Simulation summary

compound	space group	case	functional	remark	result	lab value
monoclinic ErNbO4	-	-	DFT (r2SCAN)	-	density 7.48 g cm⁻³; energy relative to competing phases -112 meV per atom	-
Sn5W8O22	P63/m	-	hybrid DFT (HSE06)	-	theoretical direct gap Eg^dir 2.40 eV; theoretical electronic band gap Eg with SOC included 2.27 eV	-
LuBeGe	P-6m2	-	the bands' velocities (r2SCAN, with PBEsol's spin-orbit correction)	-	plasma frequency (r2SCAN, with any SOC correction) 4.95 eV	-
HgCd3Te4	P-43m	-	strained cells' levels (r2SCAN, without spin-orbit coupling)	-	DP constant for holes 2.3 eV	-
BiSbTeSe2	R3m	-	HSE06 with spin-orbit coupling where it matters, averaged at 300 K, over all directions	-	avg. mh* at the HSE06 level 0.16 mₑ	-
Mg2CdS3	Fdd2	-	r2SCAN+rVV10	-	theoretical direct gap Eg^dir 3.06 eV	-
B-Ta2O5	C2/c	-	r2SCAN with independent particles and HSE06's gap, where absorption reaches 1 per μm	by direct transitions alone, 0.27 eV above the indirect gap	absorption onset (α = 1 μm⁻¹) 5.00 eV	-
Hg2TeS	P3m1	-	r2SCAN+rVV10	-	theoretical band gap 0.00 eV	-
Na2S	Pnma	(210) surface	r2SCAN+rVV10	-	γ_surf 0.56 J/m^2	-
Sr2Ir2Ge	Immm	-	DFT (r2SCAN)	-	density 9.30 g cm⁻³; energy relative to competing phases 87 meV per atom; atomisation energy per atom 4.82 eV per atom; total DOS at the Fermi energy 0.63 per eV per atom	-
LaGaBi2	P6/mmm	-	DFT (r2SCAN)	-	formation enthalpy -0.68 eV per atom	-
Cd3Ti2O7	Cmc21	-	hybrid DFT (HSE06)	-	formation enthalpy -2.12 eV per atom	-
BeCdSn2P4	I-4	-	DFT (r2SCAN)	-	r2SCAN phonon thermal conductivity in the a direction at 300 K from Boltzmann transport theory 18.55 W/(m K); r2SCAN lattice thermal conductivity κL in the b direction at 300 K from the phonon Boltzmann equation 18.55 W/(m K); c-axis lattice thermal conductivity at 300 K from the Boltzmann transport equation with r2SCAN 17.15 W/(m K); thermal-conductivity-weighted median phonon mean free path at 300 K from r2SCAN BTE calculations 383.0 nm; average lattice thermal conductivity κL at 300 K without isotope scattering (Boltzmann transport equation, r2SCAN) 19.44 W/(m K); four-phonon scattering fraction for heat-carrying modes at 300 K from the Boltzmann transport equation with r2SCAN 8.0 %	-
alpha-LiAlO2	R-3m	-	an optimally tuned hybrid (PBE-based)	-	theoretical energy difference ΔEg between the smallest direct and fundamental band gaps using the optimally tuned (OT) hybrid 0.10 eV; tuned short-range Fock exchange fraction α 35.5 %; Wannier spread Ω of the orbital used for tuning 0.85 Å²	-
Mg2Sn2As3P	C2	-	Boltzmann equation in r2SCAN	-	off-diagonal share of κ_lat at 300 K with the r2SCAN meta-GGA 0.48 %; r2SCAN Boltzmann-transport lattice thermal conductivity anisotropy (highest/lowest direction) at 300 K 1.19; lowest principal lattice thermal conductivity at 300 K from the phonon Boltzmann equation with r2SCAN force constants 11.93 W/(m K); mean fractional phonon linewidth ⟨Γ/ω⟩ at T = 300 K from r²SCAN 0.8 %; average κL at 300 K (BTE, r2SCAN) 12.78 W/(m K)	-
Ho4Zr3O12	P-1	-	DFT (r2SCAN)	-	formation enthalpy -3.88 eV per atom	-
TiP-type HfAs	-	-	rev-vdW-DF2	-	density 10.70 g cm⁻³; energy relative to competing phases -159 meV per atom; total DOS at the Fermi energy 0.28 per eV per atom	-
Sc5In3	P63/mcm	-	DFT (r2SCAN)	-	formation enthalpy -0.46 eV per atom	-
WMo3	Pm-3n	-	r2SCAN, quasi-harmonic to first order	-	average linear CTE at 300 K (r2SCAN) 4.8 ×10⁻⁶ K⁻¹; r²SCAN mean coefficient of linear thermal expansion (CLTE) between 300 and 1000 K 5.0 ×10⁻⁶ K⁻¹; Grüneisen γ (300 K, r²SCAN) 1.62; (∂P/∂T)_V at 300 K (r2SCAN) 3.99 MPa/K	-
Al2VO5	Cmcm	-	hybrid DFT (HSE06)	the magnetic order is undecided	magnetic moment per atom 0.12 μ_B/atom	-
CaB2C2	I4/mcm	-	DFT (r2SCAN)	-	r2SCAN electronic dielectric constant 12.28	-
Mg2CdZn2Se5	Imm2	-	hybrid DFT (HSE06)	-	theoretical direct gap Eg^dir 2.42 eV	-
Ba2TiOF6	C2/m	-	r2SCAN+U+rVV10	-	density 5.16 g cm⁻³; energy relative to competing phases 56 meV per atom	-
KCdGeAs2	P-1	-	r2SCAN+rVV10	-	bulk modulus K 29 GPa	-
Tb2PtAl4Si2	I4/mmm	-	DFT (PBEsol)	-	electrical resistivity of a square nanowire 8 nm wide at 300 K 31.6 μΩ-cm	-
La2NiP2	P63/mmc	wavelength: 633, thickness: 10	PBEsol, for the best-conducting or the mean polarisation	above a zero of ε1 at 0.51 eV that is too damped to count	first plasmon energy Ep (best-conducting or mean polarisation) 14.42 eV	-
Lu4Zr3O12	P-1	-	an optimally tuned hybrid (PBE-based, with a spin-orbit correction)	-	theoretical energy difference ΔEg between the smallest direct and fundamental band gaps using the optimally tuned (OT) hybrid 0.12 eV	-
Zr3Be2B4	C2/m	-	DFT (r2SCAN)	-	magnetic moment per atom 0.00 μ_B/atom	-
rhodonite (MnSiO3)	P-1	-	Meep, on r2SCAN+U with the gap of HSE06	-	WGP extinction ratio at 193 nm 3.2 dB; 193 nm transmittance as a wire-grid polarizer 79 %	-
Mg4Al6O13	I-43m	-	the Bethe-Salpeter equation (on r2SCAN's bands)	-	S1 exciton binding energy (BSE) 0.819 eV; splitting between the lowest singlet and the first non-dark singlet 426 meV; E(first bright exciton) − E(S1) 426 meV	-
hcp Sc	P63/mmc	-	r2SCAN+rVV10	-	shear modulus G 38 GPa; Young's modulus of elasticity 93 GPa	shear modulus = 29.1 GPa (hexagonal), Young's modulus = 78 GPa (polycrystal, 298 K)
YSb3Se6	P21/m	-	hybrid DFT (HSE06)	-	theoretical direct gap Eg^dir 1.29 eV	-